crystal  symmetry  case  theory  remark  calculated energy gap [eV]  expt.
Mn$_{2}$WTa$_{3}$  -  (101)-oriented film, ~12 Å thick ({310} of the parent cubic lattice), outermost Mn replaced by Fe  HSE06  -  0.00  -
HoPdBi  F-43m  (110) surface, 4.7 Å film  r2SCAN  -  0.00  -
MnFeVGeN  Fmmm, #69  -  HSE06  doubtful  0.00  -
Pt$_{12}$W  Im$\bar{3}$, #204  (0 0 1) slab, 3.7 Å slab  GAM  -  0.00  -
TiZrGeSi$_{3}$  C2, #5  (1 0 0) slab, 6.5 Å slab  r2SCAN+rVV10  -  0.00  -
Ti2NbSi6  C222  (001) surface, 6.6 Å film  r2SCAN  -  0.00  -
La6GeTe5  C2/m  -  HSE03  -  0.00  -
RuHf$_{2}$Si$_{2}$  P4/mbm, #127  (1 0 0) slab, 18.8 Å slab  HSE06  -  0.00  -
Mo$_{2}$CaSrO$_{8}$  I$\bar{4}$, #82  -  DD-r2SCANH  -  6.16  -
PoSe$_{3}$  Im$\bar{3}$m, #229  -  WC  -  0.00  -
Ag$_{2}$GeTe$_{3}$  Imm2, #44  -  MS0  -  0.00  Ag2GeTe3 (phase not stated): band gap 0.25 eV (existence of the compound disputed)
In$_{3}$La$_{5}$  I4/mcm, #140  (1 0 1) slab, 11.0 Å slab  HSE06  -  0.00  -